formula, space group, system, theory, remark, result
Ca3Pm3Tl2ON, P4mm, (101) surface, r²SCAN+rVV10, -, surface energy per unit area 1.26 J/m^2
AgZnBSe3, No. 4, -, r²SCAN+rVV10, -, volume per atom 20.2 Å³/atom
NiCr2ZrO6, No. 13, -, r²SCAN+U+rVV10, -, density ρ 5.83 g/cm^3; ΔE vs. competing phases 43 meV atom⁻¹
CsMnF4, No. 85, -, r²SCAN+U, -, density ρ 4.35 g/cm^3; ΔE vs. competing phases -18 meV atom⁻¹
Na2AgSiO4, No. 15, -, DFT (r2SCAN), -, formation energy -1.88 eV atom⁻¹
Ti2Nb7WSe16, P-6m2, -, r²SCAN+rVV10, the magnetic order is undecided, total magnetic moment per atom 0.06 Bohr magnetons per atom
PrBi2O4Cl, No. 123, -, r²SCAN+rVV10, -, formation energy -2.21 eV atom⁻¹
Zr3Mo2Co2Si2, No. 129, -, DFT (r2SCAN), the magnetic order is undecided, largest site-resolved magnetic moment 1.61 μ_B; μ_0M_s 0.19 T; absolute spin polarisation at the Fermi level 25 %; ferromagnetic stabilization energy relative to the lowest competing magnetic order 0.0 meV per magnetic atom
La3OsO7, No. 63, -, DFT (r2SCAN), -, formation energy -2.96 eV atom⁻¹
Gd3O4, I4/mmm, -, DFT (r2SCAN), -, density ρ 8.15 g/cm^3; ΔE vs. competing phases 277 meV atom⁻¹; cohesive energy per atom 6.61 eV atom⁻¹; density of states at the Fermi level 0.19 per eV per atom
Fe3ScO6, No. 15, -, hybrid DFT (HSE06), -, volume per atom 11.2 Å³/atom
Sr3IrO5, No. 15, -, DFT (r2SCAN), -, formation energy -2.35 eV atom⁻¹
K2Ba2SCl4, I4/mmm, -, DFT (r2SCAN), -, volume per atom 31.8 Å³/atom
NbN (niobium mononitride), No. 189, (10-11) surface plane, DFT (r2SCAN), -, surface energy per unit area 2.42 J/m^2
YCu2O4, No. 15, -, r²SCAN+U, -, B0 173 GPa
Mn2SiO6, No. 58, -, "LDA+U, by the generalised Bloch theorem", -, E(lowest collinear) − E(spin spiral) via the generalized Bloch theorem 2.2 meV per magnetic atom; spin-spiral period length 2π/q via the generalized Bloch theorem (GBT) 9 Å
Ba2HfOS3, No. 139, -, DFT (r2SCAN), -, total magnetic moment per atom 0.00 Bohr magnetons per atom
Mg5CdO6, No. 12, -, DFT (r2SCAN), -, volume per atom 10.0 Å³/atom
Sr2Y2Se5, No. 62, -, DFT (r2SCAN), -, formation energy -2.27 eV atom⁻¹
Cu6PdAl7Se14, No. 115, "double counting: fixed, bands: pbesol, kelvin: 600", "PBEsol+DMFT at 600 K with a fixed double counting, paramagnetic", -, "Eg (DMFT, paramagnetic) 0.0 eV; effective mass enhancement from dynamical mean-field theory 1.24; DMFT electronic specific heat coefficient per formula unit 11.2 mJ/(mol K²); largest dynamically screened local magnetic moment along a single axis in the paramagnetic phase (DMFT) 0.19 μ_B; largest instantaneous local magnetic moment along one axis from DMFT 0.79 μ_B"
LaPdSb, F-43m, -, DFT (r2SCAN), -, formation energy -1.25 eV atom⁻¹
KGaSe2, I-4m2, -, r²SCAN+rVV10, -, O2 mass uptake (step 1) 9.0 %
rhombohedral BFO, -, -, r²SCAN+U, -, shear modulus 45 GPa; modulus of elasticity in tension 118 GPa
ZnAl2SnO6, No. 2, -, r²SCAN+rVV10, -, density ρ 5.09 g/cm^3; ΔE vs. competing phases 108 meV atom⁻¹; cohesive energy per atom 5.51 eV atom⁻¹
SrZnTe2, No. 11, -, DFT (r2SCAN), -, volume per atom 33.5 Å³/atom
Ca2Ga(CN2)2N, No. 36, -, DFT (r2SCAN), -, total magnetic moment per atom 0.00 Bohr magnetons per atom
AgHf2VO7, P-3, no spin, r²SCAN+U, -, volume per atom 14.1 Å³/atom
Mn4Ge(111), No. 12, -, DFT (r2SCAN), -, work function 4.15 eV
Ca4TeSe3, No. 166, -, hybrid DFT (HSE06), -, calculated band-gap energy 2.26 eV
SnW2Se6, No. 166, -, r²SCAN+rVV10, -, density ρ 7.47 g/cm^3; ΔE vs. competing phases 148 meV atom⁻¹; cohesive energy per atom 4.46 eV atom⁻¹
ZrMnRu4Ga4, No. 123, -, DFT (r2SCAN), -, density ρ 9.49 g/cm^3; ΔE vs. competing phases 58 meV atom⁻¹; cohesive energy per atom 4.97 eV atom⁻¹; density of states at the Fermi level 0.29 per eV per atom
orthorhombic cobalt ditelluride, No. 58, -, r²SCAN+rVV10, -, largest site-resolved magnetic moment 1.15 μ_B; μ_0M_s 0.18 T; absolute spin polarisation at the Fermi level 100 %; ferromagnetic stabilization energy relative to the lowest competing magnetic order 86.6 meV per magnetic atom